Relaxed structures from a DFT study of these cases:
- a 2-atom Sn cluster on monolayer h-BN
- a single Sn adatom on monolayer h-BN
- a 3-atom Sn cluster on monolayer h-BN
- a 4-atom Sn cluster on monolayer h-BN
- a 5-atom Sn cluster on monolayer h-BN
- a 6-atom Sn cluster on monolayer h-BN

They can include metastable forms and reference structures, such as a clean host or a free molecule. Learned potentials proposed many of the starting structures, and made any amorphous part.

A slab (B25N25Sn, net moment 2 μB), relaxed in r2SCAN+rVV10:
51
Lattice="12.4975 0 0 6.2488 10.8232 0 0 0 18.5" pbc="T T F"
B 2.5 0 1.986
B 4.998 0 1.986
N 1.25 0.721 1.991
N 3.749 0.721 1.983
N 6.248 0.721 1.992
N 8.748 0.72 2.012
N 11.249 0.72 2.012
B 1.252 2.164 1.994
B 3.749 2.164 1.982
B 6.246 2.164 1.994
N 2.5 2.886 1.981
N 4.999 2.886 1.982
N 7.497 2.886 2.012
N 12.499 2.886 2.011
B 2.5 4.329 1.984
B 4.999 4.329 1.985
B 7.497 4.33 2.01
B 12.5 4.33 2.009
N 3.749 5.051 1.98
N 6.249 5.051 1.989
N 8.747 5.052 2.012
N 11.249 5.052 2.012
N 13.747 5.051 1.988
B 3.749 6.494 1.982
B 6.249 6.494 1.985
B 8.748 6.497 1.994
B 11.248 6.497 1.994
B 13.747 6.494 1.984
N 4.999 7.215 1.98
N 7.498 7.216 1.982
N 9.998 7.216 1.992
N 12.498 7.216 1.981
N 14.997 7.215 1.98
B 4.999 8.658 1.984
B 7.499 8.659 1.982
B 9.998 8.659 1.986
B 12.497 8.659 1.982
B 14.997 8.658 1.984
N 6.249 9.38 1.981
N 8.748 9.38 1.983
N 11.248 9.38 1.983
N 13.747 9.38 1.981
N 16.247 9.38 1.988
B 6.251 10.821 1.994
B 13.745 10.821 1.994
B 16.247 10.821 2.01
B 8.734 2.156 2.08
B 11.262 2.156 2.08
B 9.998 4.346 2.079
N 9.998 2.886 2.186
Sn 9.999 2.882 4.828

A slab (B25N25Sn, net moment 2 μB), relaxed in PBEsol:
51
Lattice="12.5185 0 0 6.2592 10.8413 0 0 0 18.5311" pbc="T T F"
B 2.504 0 1.984
B 5.007 0 1.985
N 1.252 0.722 1.994
N 3.755 0.723 1.98
N 6.259 0.722 1.995
N 8.762 0.719 2.028
N 11.268 0.719 2.028
B 1.255 2.167 1.998
B 3.756 2.168 1.979
B 6.256 2.167 1.999
N 2.504 2.891 1.98
N 5.007 2.891 1.98
N 7.508 2.892 2.028
N 12.522 2.892 2.027
B 2.504 4.337 1.981
B 5.007 4.337 1.981
B 7.508 4.338 2.018
B 12.521 4.338 2.018
N 3.756 5.059 1.975
N 6.259 5.059 1.987
N 8.761 5.062 2.027
N 11.269 5.062 2.027
N 13.771 5.059 1.987
B 3.756 6.505 1.976
B 6.259 6.505 1.981
B 8.762 6.508 1.999
B 11.268 6.508 1.999
B 13.771 6.505 1.981
N 5.007 7.228 1.975
N 7.511 7.228 1.98
N 10.015 7.228 1.995
N 12.519 7.228 1.98
N 15.022 7.228 1.976
B 5.008 8.673 1.981
B 7.511 8.673 1.979
B 10.015 8.674 1.984
B 12.518 8.673 1.979
B 15.022 8.673 1.982
N 6.26 9.395 1.98
N 8.763 9.396 1.98
N 11.267 9.396 1.98
N 13.77 9.395 1.981
N 16.274 9.396 1.988
B 6.262 10.839 1.999
B 13.768 10.839 2
B 16.274 10.838 2.019
B 8.746 2.159 2.106
B 11.283 2.159 2.105
B 10.015 4.356 2.106
N 10.015 2.891 2.188
Sn 10.013 2.893 4.756

A slab (B25N25Sn, net moment 2 μB), relaxed in rev-vdW-DF2:
51
Lattice="12.5465 0 0 6.2732 10.8656 0 0 0 18.5725" pbc="T T F"
B 2.51 0 1.995
B 5.018 0 1.995
N 1.255 0.724 2
N 3.764 0.724 1.992
N 6.273 0.724 2
N 8.782 0.722 2.02
N 11.293 0.722 2.02
B 1.257 2.172 2.001
B 3.764 2.172 1.99
B 6.271 2.172 2.001
N 2.51 2.897 1.99
N 5.018 2.897 1.99
N 7.526 2.898 2.02
N 12.549 2.898 2.02
B 2.51 4.346 1.992
B 5.018 4.346 1.992
B 7.526 4.347 2.016
B 12.549 4.348 2.015
N 3.764 5.071 1.989
N 6.273 5.071 1.996
N 8.781 5.072 2.02
N 11.293 5.072 2.02
N 13.801 5.071 1.995
B 3.764 6.519 1.989
B 6.273 6.52 1.992
B 8.782 6.522 2.002
B 11.292 6.522 2.001
B 13.801 6.52 1.992
N 5.019 7.244 1.989
N 7.528 7.244 1.99
N 10.037 7.244 2.001
N 12.547 7.244 1.99
N 15.056 7.244 1.988
B 5.019 8.692 1.992
B 7.528 8.693 1.991
B 10.037 8.693 1.996
B 12.546 8.693 1.99
B 15.055 8.692 1.992
N 6.274 9.416 1.99
N 8.783 9.417 1.992
N 11.292 9.417 1.992
N 13.801 9.416 1.99
N 16.311 9.417 1.995
B 6.275 10.864 2.001
B 13.799 10.864 2.001
B 16.31 10.863 2.015
B 8.769 2.165 2.088
B 11.306 2.165 2.088
B 10.037 4.363 2.088
N 10.037 2.897 2.18
Sn 10.038 2.897 4.844

A slab (B25N25Sn2, net moment 2 μB), relaxed in r2SCAN+rVV10:
52
Lattice="12.4975 0 0 6.2488 10.8232 0 0 0 18.5" pbc="T T F"
B 2.5 0.001 1.994
B 5 0 2.012
B 7.498 0 2.014
B 9.998 0.001 1.998
B 12.497 0.004 1.985
N 1.25 0.722 1.993
N 3.749 0.721 2.008
N 6.249 0.722 2.016
N 8.748 0.721 2.008
N 11.248 0.723 1.984
B 1.25 2.166 2.005
B 3.749 2.164 2.012
B 6.249 2.165 2.013
B 8.748 2.164 2.006
B 11.247 2.166 1.998
N 2.5 2.886 2.012
N 4.999 2.886 2.012
N 7.499 2.886 2.006
N 9.998 2.886 2.001
N 12.498 2.886 2.004
B 2.499 4.329 2.013
B 4.999 4.329 2.006
B 7.5 4.329 1.995
B 9.998 4.329 1.997
B 12.497 4.329 2.01
N 3.749 5.05 2.008
N 6.249 5.051 1.993
N 8.748 5.051 1.981
N 11.248 5.05 2.004
N 13.747 5.05 2.013
B 3.747 6.493 2
B 6.246 6.492 1.98
B 8.752 6.491 1.983
B 11.249 6.492 2.005
B 13.747 6.493 2.013
N 4.998 7.215 1.981
N 7.499 7.215 1.974
N 9.999 7.215 1.993
N 12.498 7.216 2.012
N 14.997 7.215 2.009
B 7.5 8.66 1.975
B 9.999 8.658 1.995
B 12.498 8.659 2.013
B 14.997 8.658 2.008
B 17.494 8.657 1.982
N 6.249 9.381 1.974
N 8.749 9.381 1.981
N 11.247 9.38 2.009
N 13.748 9.38 2.014
N 16.247 9.38 1.997
Sn 7.588 7.113 5.392
Sn 6.254 9.527 5.399

A slab (B25N25Sn2, net moment 2 μB), relaxed in r2SCAN+rVV10:
52
Lattice="12.4975 0 0 6.2488 10.8232 0 0 0 18.5" pbc="T T F"
B 0.001 0 2.004
B 2.499 0 2.02
B 4.998 0 2.016
B 7.498 -0.001 1.993
B 9.998 -0.001 1.986
N 1.25 0.722 2.008
N 3.749 0.721 2.021
N 6.249 0.722 2.002
N 8.748 0.721 1.976
N 11.248 0.721 1.986
B 1.251 2.165 1.997
B 3.749 2.164 2.013
B 6.245 2.164 1.997
B 8.748 2.163 1.972
B 11.252 2.163 1.971
N 2.499 2.886 2.008
N 4.998 2.886 2.001
N 7.499 2.886 1.982
N 9.999 2.886 1.964
N 12.499 2.886 1.968
B 2.5 4.329 2.007
B 4.998 4.329 2.006
B 7.498 4.332 1.986
B 9.998 4.332 1.973
B 12.499 4.329 1.985
N 3.749 5.051 2.011
N 6.249 5.051 2
N 8.748 5.051 1.979
N 11.248 5.051 1.986
N 13.747 5.051 1.999
B 3.749 6.494 2.011
B 6.249 6.495 2.01
B 8.748 6.495 2
B 11.248 6.495 2.001
B 13.747 6.494 2.005
N 4.999 7.215 2.013
N 7.499 7.215 2.011
N 9.998 7.215 2.007
N 12.497 7.215 2.006
N 14.997 7.215 2.008
B 4.999 8.658 2.01
B 7.499 8.659 2.017
B 9.998 8.659 2.017
B 12.497 8.658 2.01
B 14.997 8.658 2.003
N 6.249 9.38 2.013
N 8.748 9.38 2.021
N 11.248 9.38 2.017
N 13.747 9.38 2.001
N 16.247 9.38 2
Sn 10.184 2.845 5.352
Sn 7.425 2.876 5.438

A slab (B25N25Sn2, net moment 2 μB), relaxed in PBEsol:
52
Lattice="12.5185 0 0 6.2592 10.8413 0 0 0 18.5311" pbc="T T F"
B 2.504 0.001 1.998
B 5.008 0 2.015
B 7.511 0 2.017
B 10.015 0.001 2.001
B 12.518 0.004 1.988
N 1.252 0.724 1.997
N 3.756 0.722 2.012
N 6.259 0.723 2.019
N 8.763 0.722 2.011
N 11.267 0.724 1.987
B 1.252 2.17 2.009
B 3.756 2.168 2.016
B 6.26 2.169 2.016
B 8.763 2.168 2.01
B 11.266 2.17 2.002
N 2.504 2.891 2.016
N 5.007 2.891 2.015
N 7.511 2.891 2.01
N 10.014 2.891 2.004
N 12.518 2.891 2.008
B 2.503 4.336 2.017
B 5.007 4.336 2.009
B 7.512 4.336 1.998
B 10.015 4.336 2
B 12.518 4.336 2.013
N 3.756 5.059 2.011
N 6.26 5.06 1.996
N 8.763 5.059 1.984
N 11.267 5.059 2.007
N 13.77 5.059 2.017
B 3.754 6.503 2.003
B 6.257 6.503 1.983
B 8.766 6.502 1.986
B 11.268 6.503 2.008
B 13.77 6.504 2.017
N 5.006 7.227 1.984
N 7.511 7.228 1.977
N 10.015 7.228 1.996
N 12.518 7.228 2.016
N 15.022 7.228 2.012
B 7.513 8.675 1.978
B 10.016 8.673 1.998
B 12.519 8.673 2.017
B 15.022 8.673 2.011
B 17.524 8.672 1.985
N 6.259 9.396 1.977
N 8.764 9.396 1.985
N 11.266 9.396 2.012
N 13.771 9.396 2.018
N 16.275 9.396 2
Sn 7.601 7.125 5.401
Sn 6.264 9.543 5.408

A slab (B25N25Sn2, net moment 2 μB), relaxed in rev-vdW-DF2:
52
Lattice="12.5465 0 0 6.2732 10.8656 0 0 0 18.5725" pbc="T T F"
B 2.51 0 2.002
B 5.018 0 2.02
B 7.529 0 2.021
B 10.037 0.001 2.004
B 12.545 0.004 1.992
N 1.255 0.724 2.001
N 3.764 0.725 2.016
N 6.273 0.724 2.023
N 8.783 0.725 2.014
N 11.291 0.725 1.99
B 1.254 2.173 2.013
B 3.763 2.174 2.02
B 6.273 2.173 2.02
B 8.783 2.174 2.013
B 11.293 2.173 2.005
N 2.508 2.898 2.02
N 5.019 2.897 2.02
N 7.528 2.897 2.013
N 10.038 2.897 2.008
N 12.547 2.898 2.012
B 2.509 4.346 2.022
B 5.018 4.345 2.013
B 7.529 4.346 2.001
B 10.038 4.345 2.005
B 12.547 4.347 2.018
N 3.764 5.071 2.016
N 6.273 5.07 2
N 8.784 5.069 1.988
N 11.292 5.071 2.012
N 13.802 5.071 2.022
B 3.763 6.519 2.008
B 6.271 6.517 1.988
B 8.785 6.516 1.991
B 11.292 6.519 2.013
B 13.801 6.519 2.022
N 5.019 7.244 1.989
N 7.528 7.243 1.983
N 10.037 7.244 2.001
N 12.547 7.243 2.021
N 15.056 7.244 2.017
B 7.529 8.693 1.983
B 10.039 8.693 2.002
B 12.547 8.691 2.022
B 15.055 8.692 2.015
B 17.563 8.692 1.989
N 6.273 9.417 1.983
N 8.783 9.416 1.99
N 11.292 9.417 2.017
N 13.801 9.417 2.022
N 16.31 9.416 2.003
Sn 7.621 7.133 5.434
Sn 6.269 9.575 5.439

A slab (B25N25Sn3), relaxed in r2SCAN+rVV10:
53
Lattice="12.4975 0 0 6.2488 10.8232 0 0 0 18.5" pbc="T T F"
B 8.749 2.164 1.938
N 9.996 2.887 1.923
B 0 0 1.999
B 2.498 0 2.024
B 4.997 0 2.021
N 1.249 0.722 2.013
N 3.748 0.722 2.026
N 6.249 0.721 2
N 8.747 0.721 1.953
N 11.247 0.722 1.968
B 1.249 2.165 2.011
B 3.749 2.165 2.02
B 6.247 2.164 1.985
B 11.247 2.165 1.961
N 2.499 2.886 2.022
N 4.999 2.886 2.005
N 7.498 2.885 1.953
N 12.496 2.886 1.99
B 2.5 4.329 2.022
B 5 4.33 2.007
B 7.499 4.331 1.969
B 9.998 4.331 1.961
B 12.498 4.329 2
N 3.75 5.05 2.021
N 6.25 5.051 1.993
N 8.748 5.051 1.968
N 11.248 5.051 1.99
N 13.748 5.05 2.019
B 3.75 6.494 2.02
B 6.249 6.495 2.008
B 8.75 6.494 1.999
B 11.248 6.494 2.011
B 13.748 6.494 2.022
N 4.999 7.216 2.015
N 7.5 7.215 2.011
N 9.999 7.216 2.013
N 12.499 7.216 2.022
N 14.998 7.216 2.021
B 5 8.658 2.007
B 7.498 8.658 2.018
B 9.997 8.659 2.025
B 12.496 8.659 2.021
B 14.998 8.658 2.008
N 6.25 9.381 2.01
N 8.748 9.38 2.025
N 11.247 9.381 2.027
N 13.748 9.379 2.007
N 16.248 9.38 1.992
B 13.746 10.821 1.985
B 16.249 10.822 1.969
Sn 8.811 0.483 5.504
Sn 7.251 2.975 5.499
Sn 10.032 2.982 5.694

A slab (B25N25Sn3), relaxed in r2SCAN+rVV10:
53
Lattice="12.4975 0 0 6.2488 10.8232 0 0 0 18.5" pbc="T T F"
N 12.498 7.215 1.93
B 12.497 8.657 1.938
N 11.249 9.381 1.949
B 0 -0.001 2.019
B 2.498 0 2.003
B 4.998 0.002 1.976
B 7.499 0.001 1.982
B 9.999 0 2.006
N 1.249 0.722 2.018
N 3.748 0.722 1.994
N 6.249 0.721 1.992
N 8.748 0.721 2.006
N 11.248 0.722 2.02
B 1.25 2.165 2.02
B 3.749 2.165 2.013
B 6.248 2.165 2.015
B 8.748 2.165 2.021
B 11.249 2.165 2.022
N 2.5 2.887 2.019
N 4.999 2.886 2.021
N 7.498 2.885 2.025
N 9.998 2.885 2.023
N 12.498 2.887 2.02
B 2.501 4.33 2.012
B 5 4.33 2.024
B 7.499 4.328 2.026
B 9.997 4.328 2.014
B 12.497 4.33 2.004
N 3.751 5.051 2.014
N 6.25 5.051 2.026
N 8.748 5.051 2.017
N 11.246 5.051 1.995
N 13.747 5.05 1.995
B 3.749 6.494 2.002
B 6.249 6.494 2.021
B 8.748 6.494 2.005
B 11.248 6.494 1.967
B 13.747 6.493 1.966
N 4.999 7.215 2.012
N 7.499 7.215 2.015
N 9.998 7.216 1.975
N 14.996 7.215 1.972
B 4.999 8.658 2.007
B 7.499 8.658 2.011
B 9.998 8.658 1.971
B 14.999 8.657 1.969
N 6.249 9.379 2.016
N 8.749 9.38 1.996
N 13.747 9.38 1.951
N 16.247 9.38 1.989
Sn 14.055 9.065 5.518
Sn 11.195 9.79 5.494
Sn 12.05 7.149 5.735

A slab (B25N25Sn3), relaxed in r2SCAN+rVV10:
53
Lattice="12.4975 0 0 6.2488 10.8232 0 0 0 18.5" pbc="T T F"
N 8.748 0.721 1.948
N 11.248 0.721 1.949
N 16.247 9.38 1.94
B 16.247 10.822 1.941
B 2.5 0 2.006
B 4.999 0 2.007
N 1.25 0.722 1.989
N 3.749 0.721 2.013
N 6.249 0.722 1.991
B 1.25 2.165 2.003
B 3.749 2.164 2.017
B 6.248 2.165 2.002
B 8.748 2.166 1.975
B 11.248 2.166 1.977
N 2.499 2.886 2.018
N 4.999 2.886 2.017
N 7.499 2.886 1.995
N 9.998 2.886 1.989
N 12.497 2.886 1.999
B 2.499 4.329 2.022
B 4.999 4.329 2.022
B 7.498 4.33 2.014
B 9.998 4.33 2.012
B 12.498 4.33 2.016
N 3.749 5.051 2.022
N 6.249 5.051 2.021
N 8.748 5.051 2.02
N 11.248 5.051 2.021
N 13.747 5.051 2.022
B 3.749 6.494 2.009
B 6.249 6.494 2.015
B 8.748 6.494 2.023
B 11.248 6.494 2.024
B 13.747 6.494 2.016
N 4.999 7.216 2.001
N 7.499 7.216 2.016
N 9.998 7.215 2.024
N 12.497 7.216 2.017
N 14.997 7.216 2.001
B 4.999 8.658 1.973
B 7.499 8.658 2.003
B 9.998 8.658 2.019
B 12.497 8.658 2.004
B 14.996 8.658 1.973
N 6.249 9.38 1.976
N 8.748 9.38 2.011
N 11.248 9.38 2.012
N 13.747 9.38 1.976
B 6.251 10.822 1.97
B 13.745 10.822 1.97
Sn 11.496 0.766 5.496
Sn 8.557 0.909 5.494
Sn 16.162 9.315 5.737

A slab (B25N25Sn3), relaxed in r2SCAN+rVV10:
53
Lattice="12.4975 0 0 6.2488 10.8232 0 0 0 18.5" pbc="T T F"
N 12.497 2.884 1.948
B 0 0.001 1.999
B 2.5 0 2.004
B 5 0 2.015
B 7.498 0 2.017
B 9.998 -0.001 2.009
N 1.25 0.722 1.987
N 3.75 0.722 2.002
N 6.249 0.722 2.015
N 8.749 0.721 2.011
N 11.248 0.722 1.993
B 1.25 2.164 1.96
B 3.75 2.164 1.985
B 6.248 2.165 2.01
B 8.746 2.163 2.004
B 11.245 2.164 1.976
N 2.5 2.887 1.955
N 4.999 2.887 1.998
N 7.498 2.886 2.011
N 9.996 2.885 1.984
B 2.5 4.331 1.959
B 5.001 4.33 1.994
B 7.5 4.329 2.012
B 9.997 4.328 1.996
B 12.496 4.328 1.962
N 3.75 5.05 1.976
N 11.248 5.049 1.988
N 6.25 5.051 2.01
N 8.749 5.051 2.012
N 13.746 5.051 1.959
B 3.749 6.494 1.996
B 6.25 6.494 2.014
B 8.749 6.494 2.018
B 11.249 6.493 2.006
B 13.747 6.495 1.989
N 4.999 7.214 2.011
N 7.5 7.217 2.021
N 10 7.215 2.018
N 12.498 7.216 2.006
N 14.997 7.215 2.001
B 4.999 8.657 2.015
B 7.498 8.66 2.019
B 9.998 8.658 2.02
B 12.498 8.659 2.017
B 14.997 8.659 2.014
N 6.247 9.381 2.015
N 8.748 9.381 2.018
N 11.248 9.38 2.02
N 13.748 9.38 2.018
N 16.247 9.379 2.015
Sn 14.698 3.892 5.481
Sn 12.023 3.015 5.58
Sn 13.562 3.564 7.988

A slab (B25N25Sn3), relaxed in r2SCAN+rVV10:
53
Lattice="12.4975 0 0 6.2488 10.8232 0 0 0 18.5" pbc="T T F"
B 0.003 -0.001 1.975
B 2.5 0 2
B 4.999 0 1.999
B 7.497 -0.001 1.975
B 9.999 0 1.958
N 1.25 0.722 1.986
N 3.749 0.721 2.004
N 6.249 0.721 1.983
N 8.749 0.721 1.956
N 11.248 0.723 1.957
B 1.25 2.164 2
B 3.749 2.164 2.009
B 6.248 2.164 1.997
B 8.747 2.166 1.977
B 11.248 2.167 1.979
N 2.499 2.886 2.011
N 4.999 2.886 2.01
N 7.498 2.886 1.996
N 9.997 2.886 1.985
N 12.497 2.886 1.999
B 2.499 4.329 2.018
B 4.998 4.329 2.017
B 7.498 4.33 2.011
B 9.997 4.33 2.007
B 12.497 4.33 2.013
N 3.749 5.051 2.02
N 6.248 5.05 2.017
N 8.748 5.051 2.014
N 11.247 5.051 2.015
N 13.747 5.051 2.019
B 3.75 6.494 2.015
B 6.249 6.493 2.014
B 8.747 6.494 2.016
B 11.248 6.494 2.018
B 13.748 6.494 2.016
N 4.999 7.216 2.009
N 7.498 7.216 2.013
N 9.997 7.214 2.017
N 12.498 7.215 2.015
N 14.998 7.216 2.01
B 5.001 8.659 1.989
B 7.501 8.659 2.001
B 9.999 8.658 2.011
B 12.497 8.658 2.003
B 14.997 8.658 1.991
N 6.25 9.38 1.98
N 8.75 9.38 2.004
N 11.248 9.38 2.005
N 13.747 9.38 1.985
N 16.247 9.38 1.977
Sn 11.399 0.122 5.472
Sn 8.456 0.288 5.473
Sn 9.963 0.84 7.746

A slab (B25N25Sn3), relaxed in r2SCAN+rVV10:
53
Lattice="12.4975 0 0 6.2488 10.8232 0 0 0 18.5" pbc="T T F"
B 1.251 2.165 1.945
N 2.5 2.886 1.926
N 12.497 2.886 1.94
B 2.501 4.329 1.948
B 0 0 1.996
B 2.499 0 1.998
B 4.999 0 2.016
B 7.498 0 2.02
B 9.997 -0.001 2.009
N 1.25 0.723 1.976
N 3.749 0.722 1.996
N 6.249 0.722 2.019
N 8.748 0.722 2.014
N 11.247 0.721 1.99
B 3.75 2.164 1.971
B 6.249 2.164 2.012
B 8.747 2.164 2.01
B 11.246 2.163 1.974
N 4.999 2.886 1.994
N 7.498 2.886 2.016
N 9.997 2.886 1.99
B 5 4.329 1.996
B 7.498 4.329 2.019
B 9.998 4.329 2.002
B 12.498 4.329 1.954
N 3.75 5.051 1.977
N 6.249 5.051 2.016
N 8.748 5.051 2.019
N 11.249 5.051 1.991
N 13.748 5.051 1.951
B 3.749 6.494 1.997
B 6.248 6.494 2.022
B 8.748 6.494 2.026
B 11.248 6.494 2.01
B 13.748 6.495 1.985
N 4.999 7.216 2.016
N 7.498 7.215 2.029
N 9.998 7.215 2.026
N 12.498 7.215 2.008
N 14.997 7.215 1.996
B 4.999 8.659 2.018
B 7.499 8.659 2.023
B 9.998 8.659 2.026
B 12.498 8.66 2.021
B 14.997 8.659 2.013
N 6.25 9.38 2.017
N 8.748 9.38 2.021
N 11.248 9.38 2.026
N 13.748 9.38 2.02
N 16.247 9.38 2.015
Sn 12.14 3.029 5.515
Sn 14.207 5.109 5.553
Sn 2.352 2.419 5.717

A slab (B25N25Sn3), relaxed in r2SCAN+rVV10:
53
Lattice="12.4975 0 0 6.2488 10.8232 0 0 0 18.5" pbc="T T F"
B 2.5 0 2.016
B 4.999 0.001 2.009
B 7.499 0.001 1.994
B 9.998 0.001 1.993
N 1.249 0.721 2.016
N 3.749 0.722 2.018
N 6.249 0.721 2.01
N 8.748 0.722 2
N 11.249 0.721 2.004
B 1.25 2.164 2.015
B 3.75 2.165 2.022
B 6.248 2.164 2.018
B 8.748 2.165 2.01
B 11.247 2.164 2.007
N 2.499 2.886 2.018
N 5 2.887 2.023
N 7.498 2.885 2.016
N 9.998 2.887 2.006
N 12.498 2.885 2.008
B 2.501 4.329 2.008
B 4.999 4.33 2.018
B 7.499 4.329 2.015
B 9.997 4.329 1.999
B 12.497 4.328 1.994
N 6.249 5.05 2.016
N 13.747 5.05 1.992
N 3.749 5.052 2.009
N 8.748 5.051 2.004
N 11.248 5.051 1.981
B 3.75 6.494 1.993
B 6.249 6.493 2.01
B 8.748 6.494 1.998
B 11.246 6.493 1.975
B 13.749 6.492 1.972
N 4.999 7.215 2
N 7.498 7.215 2.006
N 9.998 7.216 1.979
N 12.499 7.215 1.964
N 14.997 7.216 1.969
B 4.999 8.659 1.993
B 7.498 8.658 2.007
B 9.997 8.659 1.994
B 12.497 8.66 1.973
B 14.999 8.66 1.969
N 6.249 9.379 2.004
N 8.748 9.38 2.008
N 11.248 9.38 1.994
N 13.747 9.38 1.97
N 16.247 9.382 1.973
B 6.249 10.822 2.008
Sn 11.973 6.899 5.484
Sn 14.559 8.287 5.488
Sn 13.471 7.192 7.809

A slab (B25N25Sn3, net moment 2 μB), relaxed in r2SCAN+rVV10:
53
Lattice="12.4975 0 0 6.2488 10.8232 0 0 0 18.5" pbc="T T F"
B 2.5 4.329 1.943
N 3.749 5.051 1.935
N 13.747 5.051 1.93
B 3.75 6.494 1.945
B 13.748 6.494 1.94
N 14.997 7.216 1.925
B 0 0 2.022
B 2.5 0 2.027
B 4.999 0 2.023
B 7.498 0.001 2.011
B 9.998 0.001 2.01
N 1.25 0.722 2.021
N 3.749 0.722 2.023
N 6.249 0.722 2.021
N 8.748 0.722 2.016
N 11.248 0.722 2.019
B 1.25 2.164 2
B 3.749 2.164 2.002
B 6.249 2.165 2.017
B 8.748 2.165 2.023
B 11.247 2.165 2.015
N 2.499 2.887 1.981
N 4.999 2.886 1.999
N 7.498 2.886 2.021
N 9.998 2.886 2.02
N 12.498 2.886 1.995
B 5 4.329 1.977
B 7.499 4.329 2.018
B 9.998 4.329 2.017
B 12.496 4.328 1.974
N 6.249 5.051 1.998
N 8.748 5.051 2.023
N 11.248 5.051 1.996
B 6.249 6.494 2.006
B 8.748 6.494 2.025
B 11.248 6.494 2.001
N 4.998 7.215 1.99
N 7.498 7.215 2.025
N 9.998 7.215 2.022
N 12.499 7.215 1.98
B 4.999 8.659 2.001
B 7.498 8.659 2.028
B 9.998 8.659 2.027
B 12.498 8.659 1.996
B 14.997 8.661 1.964
N 6.248 9.38 2.021
N 8.748 9.38 2.033
N 11.248 9.38 2.02
N 13.747 9.38 1.986
N 16.247 9.381 1.988
Sn 13.588 4.938 5.507
Sn 15.008 7.392 5.497
Sn 3.923 4.936 5.592

A slab (B25N25Sn3, net moment 2 μB), relaxed in r2SCAN+rVV10:
53
Lattice="12.4975 0 0 6.2488 10.8232 0 0 0 18.5" pbc="T T F"
N 8.748 0.722 1.943
B 8.749 2.165 1.937
N 7.499 2.886 1.943
N 9.998 2.886 1.938
B 0 0 2.006
B 2.499 0 2.023
B 4.998 0 2.009
B 7.497 -0.001 1.973
B 9.999 -0.001 1.97
N 1.25 0.722 2.017
N 3.749 0.722 2.018
N 6.249 0.721 1.982
N 11.248 0.722 1.978
B 1.25 2.165 2.014
B 3.749 2.164 2.014
B 6.247 2.164 1.972
B 11.248 2.164 1.971
N 2.499 2.886 2.021
N 4.999 2.886 1.996
N 12.497 2.886 1.998
B 2.5 4.329 2.022
B 4.999 4.329 2.004
B 7.499 4.33 1.97
B 9.998 4.33 1.971
B 12.498 4.329 2.007
N 3.749 5.051 2.02
N 6.249 5.051 1.994
N 8.748 5.051 1.978
N 11.248 5.051 1.997
N 13.747 5.051 2.021
B 3.749 6.494 2.02
B 6.249 6.494 2.011
B 8.749 6.494 2.006
B 11.248 6.494 2.014
B 13.747 6.494 2.022
N 4.999 7.215 2.017
N 7.499 7.215 2.015
N 9.998 7.215 2.017
N 12.498 7.216 2.021
N 14.997 7.216 2.02
B 5 8.658 2.011
B 7.498 8.658 2.021
B 9.998 8.659 2.023
B 12.497 8.658 2.015
B 14.997 8.658 2.005
N 6.249 9.38 2.015
N 8.748 9.38 2.026
N 11.248 9.38 2.019
N 13.747 9.38 1.997
N 16.247 9.38 1.993
Sn 8.789 0.527 5.544
Sn 7.299 2.938 5.542
Sn 10.131 3.022 5.63

A slab (B25N25Sn3, net moment 2 μB), relaxed in r2SCAN+rVV10:
53
Lattice="12.4975 0 0 6.2488 10.8232 0 0 0 18.5" pbc="T T F"
N 8.748 0.722 1.944
N 11.248 0.721 1.943
N 9.998 2.887 1.939
B 2.5 0 2.011
B 4.999 0 2.011
B 7.497 -0.001 1.977
B 9.998 -0.001 1.953
N 1.25 0.721 1.992
N 3.749 0.721 2.016
N 6.249 0.721 1.992
B 1.25 2.164 1.998
B 3.749 2.164 2.018
B 6.248 2.164 1.998
B 8.748 2.166 1.952
B 11.248 2.166 1.952
N 2.499 2.886 2.017
N 4.999 2.886 2.016
N 7.499 2.886 1.983
N 12.497 2.886 1.983
B 2.499 4.329 2.022
B 4.999 4.329 2.022
B 7.499 4.329 2.001
B 9.998 4.331 1.978
B 12.498 4.33 2.001
N 3.749 5.051 2.027
N 6.249 5.051 2.018
N 8.748 5.051 1.998
N 11.248 5.051 1.997
N 13.747 5.051 2.019
B 3.749 6.494 2.023
B 6.249 6.494 2.021
B 8.749 6.494 2.015
B 11.248 6.494 2.015
B 13.747 6.494 2.021
N 4.999 7.215 2.019
N 7.499 7.215 2.02
N 9.998 7.216 2.019
N 12.497 7.215 2.02
N 14.997 7.215 2.019
B 4.999 8.658 2
B 7.499 8.658 2.013
B 9.998 8.659 2.021
B 12.497 8.658 2.014
B 14.996 8.658 2.001
N 6.249 9.38 1.993
N 8.748 9.38 2.016
N 11.248 9.38 2.017
N 13.747 9.38 1.995
N 16.247 9.38 1.985
B 6.25 10.822 1.976
Sn 11.394 0.573 5.535
Sn 8.558 0.665 5.537
Sn 10.055 3.066 5.646

A slab (B25N25Sn3, net moment 2 μB), relaxed in r2SCAN+rVV10:
53
Lattice="12.4975 0 0 6.2488 10.8232 0 0 0 18.5" pbc="T T F"
B 0 0 2.011
B 2.5 0 2.016
B 4.999 0 2.007
B 7.499 0.001 1.993
B 9.998 0 1.994
N 1.25 0.722 2.018
N 3.749 0.722 2.018
N 6.249 0.721 2.009
N 8.748 0.722 2.001
N 11.248 0.722 2.007
B 1.25 2.165 2.017
B 3.749 2.165 2.022
B 6.249 2.165 2.019
B 8.748 2.165 2.011
B 11.248 2.165 2.009
N 2.499 2.886 2.019
N 4.999 2.886 2.023
N 7.498 2.886 2.018
N 9.998 2.886 2.009
N 12.498 2.886 2.01
B 2.5 4.329 2.008
B 4.999 4.329 2.019
B 7.499 4.329 2.016
B 9.997 4.329 2.001
B 12.497 4.329 1.995
N 3.749 5.051 2.009
N 6.249 5.051 2.018
N 8.748 5.051 2.006
N 11.248 5.051 1.982
N 13.747 5.051 1.99
B 3.75 6.494 1.994
B 6.249 6.494 2.011
B 8.748 6.494 1.999
B 11.246 6.493 1.972
B 13.748 6.492 1.967
N 4.999 7.216 2.002
N 7.498 7.215 2.008
N 9.998 7.215 1.979
N 12.498 7.215 1.953
N 14.997 7.215 1.968
B 4.999 8.659 1.995
B 7.498 8.658 2.009
B 9.997 8.658 1.993
B 12.497 8.659 1.967
B 14.999 8.66 1.968
N 6.249 9.38 2.006
N 8.748 9.38 2.008
N 11.248 9.38 1.99
N 13.747 9.38 1.966
N 16.247 9.381 1.974
Sn 12.064 7.017 5.499
Sn 14.583 8.34 5.506
Sn 13.595 7.138 7.873
